Computed values

r2SCAN+rVV10 run on Ga₂Cl₆ adsorbed on hydroxylated α-cristobalite SiO₂(101) with 4.9 single Si–OH groups per nm², undissociated, 0.61 molecules/nm² (remark: partly dissociated, with a bond stretched by over 18%) finished: adsorption-induced deformation energy of the surface = 0.59 eV, energy cost of distorting the adsorbate from its free geometry to its adsorbed geometry = 1.19 eV, interaction energy of adsorbate and substrate frozen in their adsorbed geometries = -2.92 eV, nonlocal correlation contribution to the adsorption energy (dispersion) = -0.44 eV
r2SCAN+rVV10 run on ClF3 adsorbed on Si(100)-(2×1), with one Cl on each dimer atom, coverage 0.85 per nm², intact (remark: at best metastable, as a reacted form is lower in r2SCAN+rVV10) finished: adsorption-induced deformation energy of the surface = 0.00 eV, energy cost of distorting the adsorbate from its free geometry to its adsorbed geometry = 0.00 eV, interaction energy of adsorbate and substrate frozen in their adsorbed geometries = -0.24 eV, nonlocal correlation contribution to the adsorption energy (dispersion) = -0.14 eV, ΔZPVE upon adsorption = 0.01 eV, highest normal-mode wavenumber of the adsorbate in the harmonic approximation = 738 cm^-1
r2SCAN+rVV10 run on SiF4 adsorbed on a free monolayer of MoS2, coverage 0.72 per nm², intact finished: adsorption-induced deformation energy of the surface = 0.00 eV, energy cost of distorting the adsorbate from its free geometry to its adsorbed geometry = 0.00 eV, interaction energy of adsorbate and substrate frozen in their adsorbed geometries = -0.25 eV, nonlocal correlation contribution to the adsorption energy (dispersion) = -0.17 eV, ΔZPVE upon adsorption = 0.01 eV, highest normal-mode wavenumber of the adsorbate in the harmonic approximation = 1018 cm^-1
r2SCAN+rVV10 run on Zr(NMe2)4 adsorbed on bare monoclinic ZrO2(-111), undissociated, 0.75 molecules/nm² (remark: at best metastable, as a reacted form is lower in r2SCAN+rVV10) finished: adsorption-induced deformation energy of the surface = 1.29 eV, energy cost of distorting the adsorbate from its free geometry to its adsorbed geometry = 2.37 eV, interaction energy of adsorbate and substrate frozen in their adsorbed geometries = -7.35 eV, nonlocal correlation contribution to the adsorption energy (dispersion) = -1.12 eV
r2SCAN+rVV10 run on Ti(OiPr)4 adsorbed on TiN(111), with a full layer of NH in the places of the next N, undissociated, 0.68 molecules/nm² (remark: an idealized termination) finished: adsorption-induced deformation energy of the surface = 0.04 eV, energy cost of distorting the adsorbate from its free geometry to its adsorbed geometry = 0.03 eV, interaction energy of adsorbate and substrate frozen in their adsorbed geometries = -1.16 eV, nonlocal correlation contribution to the adsorption energy (dispersion) = -0.84 eV
r2SCAN+rVV10 run on O3 adsorbed on hydroxylated α-Al2O3(0001), with 15.3 bridging OH per nm², coverage 0.73 per nm², intact (remark: the gap nearly closes, so it's sensitive to the cell and method) finished: adsorption-induced deformation energy of the surface = 0.02 eV, energy cost of distorting the adsorbate from its free geometry to its adsorbed geometry = 0.01 eV, interaction energy of adsorbate and substrate frozen in their adsorbed geometries = -0.49 eV, nonlocal correlation contribution to the adsorption energy (dispersion) = -0.15 eV, ΔZPVE upon adsorption = 0.03 eV, highest normal-mode wavenumber of the adsorbate in the harmonic approximation = 1174 cm^-1
r2SCAN+rVV10 run on SiMe3Cl adsorbed on bare amorphous InGaZnO4, coverage 0.86 per nm², intact (remark: one small patch, and a learned potential made the glass; at best metastable, as a reacted form is lower in r2SCAN+rVV10) finished: adsorption-induced deformation energy of the surface = 0.13 eV, energy cost of distorting the adsorbate from its free geometry to its adsorbed geometry = 0.13 eV, interaction energy of adsorbate and substrate frozen in their adsorbed geometries = -1.45 eV, nonlocal correlation contribution to the adsorption energy (dispersion) = -0.37 eV
r2SCAN+rVV10 run on W(NtBu)2(NMe2)2 adsorbed on fluorinated monoclinic HfO2(-111), with 18.3 F per nm², undissociated, 0.57 molecules/nm² (remark: the surface is metastable, as it has a lower form; a bond of the surface opens) finished: adsorption-induced deformation energy of the surface = 3.02 eV, energy cost of distorting the adsorbate from its free geometry to its adsorbed geometry = 1.30 eV, interaction energy of adsorbate and substrate frozen in their adsorbed geometries = -5.58 eV, nonlocal correlation contribution to the adsorption energy (dispersion) = -0.56 eV
r2SCAN+rVV10 run on EtCOOH adsorbed on bare θ-TaN(0001), ending in Ta, undissociated, 1.12 molecules/nm² (remark: the surface is metastable, as it has a lower form; at best metastable, as a reacted form is lower in r2SCAN+rVV10) finished: adsorption-induced deformation energy of the surface = 0.15 eV, energy cost of distorting the adsorbate from its free geometry to its adsorbed geometry = 4.56 eV, interaction energy of adsorbate and substrate frozen in their adsorbed geometries = -7.63 eV, nonlocal correlation contribution to the adsorption energy (dispersion) = -0.49 eV
r2SCAN+rVV10 run on GaEt3 adsorbed on bare Cu(111), coverage 1.14 per nm², intact finished: adsorption-induced deformation energy of the surface = 0.03 eV, energy cost of distorting the adsorbate from its free geometry to its adsorbed geometry = 0.54 eV, interaction energy of adsorbate and substrate frozen in their adsorbed geometries = -1.84 eV, nonlocal correlation contribution to the adsorption energy (dispersion) = -0.76 eV
r2SCAN+rVV10 run on phenol adsorbed on bare W(110), undissociated, 0.88 molecules/nm² finished: adsorption-induced deformation energy of the surface = 0.28 eV, energy cost of distorting the adsorbate from its free geometry to its adsorbed geometry = 2.29 eV, interaction energy of adsorbate and substrate frozen in their adsorbed geometries = -5.73 eV, nonlocal correlation contribution to the adsorption energy (dispersion) = -0.78 eV
r2SCAN+rVV10 run on H₂S on mixed F/NH-terminated β-Si₃N₄(0001), 6.0 F and 6.0 NH per nm², undissociated, 0.67 molecules/nm² finished: adsorption-induced deformation energy of the surface = 0.02 eV, energy cost of distorting the adsorbate from its free geometry to its adsorbed geometry = 0.00 eV, interaction energy of adsorbate and substrate frozen in their adsorbed geometries = -0.32 eV, nonlocal correlation contribution to the adsorption energy (dispersion) = -0.14 eV, ΔZPVE upon adsorption = 0.05 eV, highest normal-mode wavenumber of the adsorbate in the harmonic approximation = 2708 cm^-1
r2SCAN+rVV10 run on HfCp(NMe2)3 adsorbed on bare Ge(100), with buckled dimers (p(2×2)), coverage 0.78 per nm², intact (remark: partly dissociated, with a bond stretched by over 18%) finished: adsorption-induced deformation energy of the surface = 1.00 eV, energy cost of distorting the adsorbate from its free geometry to its adsorbed geometry = 2.92 eV, interaction energy of adsorbate and substrate frozen in their adsorbed geometries = -5.84 eV, nonlocal correlation contribution to the adsorption energy (dispersion) = -0.93 eV
r2SCAN+rVV10 run on AlMe2Cl adsorbed on GaAs(100)-(2×2), ending in As-S pairs, coverage 0.78 per nm², intact finished: adsorption-induced deformation energy of the surface = 0.09 eV, energy cost of distorting the adsorbate from its free geometry to its adsorbed geometry = 0.34 eV, interaction energy of adsorbate and substrate frozen in their adsorbed geometries = -1.68 eV, nonlocal correlation contribution to the adsorption energy (dispersion) = -0.37 eV
r2SCAN+rVV10 run on Ti(OiPr)4 adsorbed on hydroxylated bixbyite Y2O3(111), with 3.1 bridging OH per nm², undissociated, 0.52 molecules/nm² finished: adsorption-induced deformation energy of the surface = 0.68 eV, energy cost of distorting the adsorbate from its free geometry to its adsorbed geometry = 1.34 eV, interaction energy of adsorbate and substrate frozen in their adsorbed geometries = -5.27 eV, nonlocal correlation contribution to the adsorption energy (dispersion) = -0.97 eV
r2SCAN+rVV10 run on adsorption system of HBr on hydroxylated In₂O₃(111) (bixbyite), 3.4 bridging OH nm^-2, undissociated, 0.56 molecules/nm² (remark: at best metastable, as a reacted form is lower in r2SCAN+rVV10) finished: adsorption-induced deformation energy of the surface = 0.01 eV, energy cost of distorting the adsorbate from its free geometry to its adsorbed geometry = 0.00 eV, interaction energy of adsorbate and substrate frozen in their adsorbed geometries = -0.38 eV, nonlocal correlation contribution to the adsorption energy (dispersion) = -0.13 eV, ΔZPVE upon adsorption = 0.04 eV, highest normal-mode wavenumber of the adsorbate in the harmonic approximation = 2534 cm^-1